Simulation summary

| Compound | Symmetry | System | Functional | Remark | Result |
|---|---|---|---|---|---|
| regular As-As bond with added H and OH near the interface of Al2O3 on As-terminated In0.5Ga0.5As(001) | - | 1.2 Å below the upper Al2O3/As-terminated In0.5Ga0.5As(001) interface (interface 1), in the In0.5Ga0.5As | HSE06 | one site in one model; a lower structure may be missing; includes a wider rearrangement of the stack; not checked against measurements | passivation energy with atoms taken from or released to H2 and O2 molecules, E_F at mid-gap of In0.5Ga0.5As (negative exothermic) -3.71 eV; passivation reaction energy (negative if exothermic) from H2O (Fermi level at mid-gap of In0.5Ga0.5As) -1.10 eV |
| GaN | P6_3mc | N PKA, WZ, PKA coordinated by 4 Ga, 192 atoms, 0 K, [-0.37 1 -0.63 0.32] recoil, 20° to a PKA→bonded neighbor vector, impact parameter b = 0.7 Å for Ga 1.8 Å downrange, single run, E_PKA = 29.7 eV | r2SCAN molecular dynamics | - | final N_vac(Ga) 0.00; final N_vac(N) 1; number of surviving interstitials, off-site atoms and antisites 2; like-atom replacement count 0.00; final PKA displacement 3.4 angstrom |